DFT results

According to DFT-r2SCAN, InAuPd₂ in Pmma, no. 51 has a σ_abs/V for a small spherical nanoparticle in water at λ = 400–700 nm of 22 μm²/μm³ and a σ_abs/V for a small spherical nanoparticle in water at λ = 700–1350 nm of 5.5 μm²/μm³. At the DFT-r2SCAN level, ScHf2Zr3N6 in C2/m shows a σ_abs/V for a small spherical nanoparticle in water at λ = 400–700 nm of 63 μm²/μm³ and a σ_abs/V for a small spherical nanoparticle in water at λ = 700–1350 nm of 1.2 μm²/μm³. At the DFT-r2SCAN level, CuY₂La in P4mm, no. 99 shows a σ_abs/V for a small spherical nanoparticle in water at λ = 400–700 nm of 22 μm²/μm³ and a σ_abs/V for a small spherical nanoparticle in water at λ = 700–1350 nm of 5.6 μm²/μm³. At the DFT-r2SCAN level, LaZrTi in P4/nmm shows a σ_abs/V for a small spherical nanoparticle in water at λ = 400–700 nm of 13 μm²/μm³ and a σ_abs/V for a small spherical nanoparticle in water at λ = 700–1350 nm of 3.4 μm²/μm³. According to DFT-r2SCAN, Al₂Au₂AgCa in P3̄m1, no. 164 has a σ_abs/V for a small spherical nanoparticle in water at λ = 400–700 nm of 23 μm²/μm³ and a σ_abs/V for a small spherical nanoparticle in water at λ = 700–1350 nm of 4.1 μm²/μm³. According to DFT-r2SCAN, Cu₂Pt₂Y in I4/mmm, no. 139 has a σ_abs/V for a small spherical nanoparticle in water at λ = 400–700 nm of 15 μm²/μm³ and a σ_abs/V for a small spherical nanoparticle in water at λ = 700–1350 nm of 5.9 μm²/μm³. According to DFT-r2SCAN, PtPdSr₂ in P4/mmm, no. 123 has a σ_abs/V for a small spherical nanoparticle in water at λ = 400–700 nm of 26 μm²/μm³ and a σ_abs/V for a small spherical nanoparticle in water at λ = 700–1350 nm of 4.5 μm²/μm³. At the DFT-r2SCAN level, Hg₃Li₈ in R3̄m, no. 166 shows a σ_abs/V for a small spherical nanoparticle in water at λ = 400–700 nm of 61 μm²/μm³ and a σ_abs/V for a small spherical nanoparticle in water at λ = 700–1350 nm of 1.6 μm²/μm³. At the DFT-r2SCAN level, Ta₃ScCa₄N₈ in R3̄m, no. 166 shows a σ_abs/V for a small spherical nanoparticle in water at λ = 400–700 nm of 4.2 μm²/μm³ and a σ_abs/V for a small spherical nanoparticle in water at λ = 700–1350 nm of 25 μm²/μm³. According to DFT-r2SCAN, BiY₆P₃S₂ in C2/m, no. 12 has a σ_abs/V for a small spherical nanoparticle in water at λ = 400–700 nm of 10 μm²/μm³ and a σ_abs/V for a small spherical nanoparticle in water at λ = 700–1350 nm of 16 μm²/μm³. At the DFT-r2SCAN level, YMg3Cu2 in P63/mmc shows a σ_abs/V for a small spherical nanoparticle in water at λ = 400–700 nm of 20 μm²/μm³ and a σ_abs/V for a small spherical nanoparticle in water at λ = 700–1350 nm of 3.8 μm²/μm³. According to DFT-r2SCAN, Mg₂B in R3̄m, no. 166 has a σ_abs/V for a small spherical nanoparticle in water at λ = 400–700 nm of 10 μm²/μm³ and a σ_abs/V for a small spherical nanoparticle in water at λ = 700–1350 nm of 2.6 μm²/μm³. At the DFT-r2SCAN level, Mn₄V₃Ge in Pmmm, no. 47 shows a σ_abs/V for a small spherical nanoparticle in water at λ = 400–700 nm of 10 μm²/μm³ and a σ_abs/V for a small spherical nanoparticle in water at λ = 700–1350 nm of 4.6 μm²/μm³. According to DFT-r2SCAN, V2Ru3Pt3 in Pmmm has a σ_abs/V for a small spherical nanoparticle in water at λ = 400–700 nm of 6.3 μm²/μm³ and a σ_abs/V for a small spherical nanoparticle in water at λ = 700–1350 nm of 2.2 μm²/μm³. At the DFT-r2SCAN level, Ir₄La₅Ca in C2/m, no. 12 shows a σ_abs/V for a small spherical nanoparticle in water at λ = 400–700 nm of 13 μm²/μm³ and a σ_abs/V for a small spherical nanoparticle in water at λ = 700–1350 nm of 6.8 μm²/μm³. At the DFT-r2SCAN level, Sc₅CN₄ in I4/m, no. 87 shows a σ_abs/V for a small spherical nanoparticle in water at λ = 400–700 nm of 18 μm²/μm³ and a σ_abs/V for a small spherical nanoparticle in water at λ = 700–1350 nm of 10 μm²/μm³.